DFT results

[ωB97M-V//r2SCAN+rVV10] germanium (100)-(2×1) surface passivated with one OH and one H per dimer, OH groups in a line on one side of the dimer row, reaction O-H* + SiH(NMe2)3 → O-SiH(NMe2)2* + HNMe2 (first ligand exchange), 1.28 nm² surface cell (remark: r2SCAN+rVV10 missed its lab check on barriers): barrier height referenced to the adsorbed state = 0.68 eV, saddle-point energy relative to the separated reactants = -0.16 eV, reverse reaction barrier relative to the adsorbed product state = 1.07 eV, overall barrier height, largest energy difference between any state and a later, higher one, counting desorption = 0.68 eV
[r2SCAN+rVV10] hydrogenated amorphous carbon with 36 atomic percent hydrogen (simulated as C₉₆H₅₄), reaction C=C + HCl → C(Cl)-CH of one molecule with one C=C bond, chosen C=C bond of 1.36 Å (attacked C: 3 C neighbours, other C: 3 C neighbours at 117° and 117° to the bond) (remark: the glass is a bond-switching model): ZPE correction to ΔE_rxn (relative to the separated gas molecule and glass) = 0.20 eV
[DFT-r2SCAN] Ag (Fm-3m), Na on a lattice site (remark: not checked against measurements): solution energy of Na relative to bulk Na = 0.10 eV
[r2SCAN ΔSCF on r2SCAN+rVV10 geometries] distorted, bare (100) slab of cubic TaN, Cl atom (in Cl4MoO; bonded to Mo) of reacted MoOCl4 (split into Cl4Mo (on N and Ta) and O (on Ta)), coverage = 0.65/nm2 (remark: not checked against measurements; the thin slab distorts; the surface is metastable, as it has a lower form; the slab is probably too thin, so it may be 0.4 eV off; other products may be lower): Cl 2p3/2 binding energy shift relative to Cl bonded to Mo in gas-phase MoOCl₄ (work function of the adsorbate-free surface added) = -5.26 eV, Cl 2p3/2 BE shift, initial-state part (adsorbate-free surface WF added, reference: Cl bonded to Mo in gas-phase MoOCl₄) = -3.69 eV, electronic relaxation part of the work-function-corrected chlorine 2p3/2 XPS shift vs. Cl attached to Mo in MoOCl₄ vapour (Φ of the adsorbate-free surface added) = -1.57 eV
[HSEsol] monoclinic HfO₂, F–Sc defect pair (F_O–Sc_Hf), ground-state configuration in each charge state (remark: not checked against measurements): lowest eigenvalue of the elastic dipole tensor in charge state 0 (positive for lattice expansion) = -2.7 eV, intermediate eigenvalue of the elastic dipole tensor in charge state 0 (positive for lattice expansion) = 0.4 eV, elastic dipole tensor, max. principal value (q = 0, > 0 for expansion) = 2.0 eV
[r2SCAN+rVV10] amorphous In₂O₃ network, reaction In-O + H2 → In-H + H-O of one molecule with one In-O bond, at one representative 2.24 Å In–O bond, attacked In coordinated by 6 O, leaving O by 4 In at 97°, 99° and 111° to that bond (remark: this method missed its lab check on reaction energies; a learned potential made the glass; other bonds change too; the search is unsure in glasses with a metal; reducing the cations instead may be far more favourable): reaction energy ΔE referenced to the isolated molecule and the bare glass, negative if favorable = 0.87 eV
[HSE06 ΔSCF] monoclinic HfO2(001) on amorphous SiO2, O atom (bonded to 4 Hf at 2.08 to 2.25 Å; 2.6 Å from the defect's centre; 5.1 Å into the monoclinic HfO2 from the interface) at an O vacancy (charge -2; 5.9 Å into the monoclinic HfO2 from the interface) in a stack (remark: atoms' shifts narrowly missed their lab check; one small model of the interface): ΔE_B(O 1s) relative to the same atom in the defect-free system = -0.42 eV
[ωB97X-D3(BJ)] vapor-phase conversion of Co(CH₂CHCH₂)(CO)₂ into Co(CH₂CHCH₂)(SiH₂Cl)Cl(CO)₂ via SiH₂Cl₂ oxidative addition (remark: a species has a lower, rearranged form; the path may end in a higher isomer of the product): Si···Cl distance for the cleaved bond in the product = 4.53 Å, Mayer bond order between the formerly bonded Si and Cl atoms in the product = 0.03, product Mayer bond order for the newly created Co–Si bond = 0.85, product Mayer bond order for the newly created Co–Cl bond = 0.89
[DD-PBE0 on HSE06 geometries] bixbyite Y₂O₃, Zr-on-Y substitution, charge 0, spin 1/2, on the Y site with 6 O at a mean 2.28 Å, about C3 symmetry, nucleus: Y with 6 O at 2.25 to 2.32 Å, 3.5 Å from the atom with the most spin, mean of 3 alike: atomic spin population (Voronoi partitioning) = 0.001 electrons
[ωB97M-V//ωB97X-D3(BJ)] gas-phase ion-pair formation e⁻ + GaCl(NMe2) → GaCl⁻ + NMe2⁺ (rearranged) + e⁻ (remark: not checked against measurements): thermochemical threshold at 0 K = 6.33 eV
[r2SCAN molecular dynamics] Si₂N₂O, primary knock-on nitrogen atom, sinoite structure, axes c < b < a, PKA bonded to 3 Si, 200-atom supercell, 0 K, recoil about 3° off [-100] and 76° from the nearest bond direction, impact parameter 0.2 Å to the N atom 3.9 Å ahead, single trajectory at 18.8 eV PKA energy: PE at 294.37 fs, referenced to the perfect lattice = 11.44 eV
[DFT-r2SCAN] near-interfacial O_i defect in an a-HfO₂/a-In₃GaZn₂O₈ stack, 0.3 Å into the amorphous In3GaZn2O8 from interface 2, bonded to 1 Hf + 1 In + 1 O at charge 0, bonded to 2 Hf + 1 In at charge -2, Fermi level at the VBM of amorphous In3GaZn2O8, against O2 molecules (remark: one site in one model; not converged with the cell's size; its depth differs with its charge; not checked against measurements): E_f (q = -1) = 2.45 eV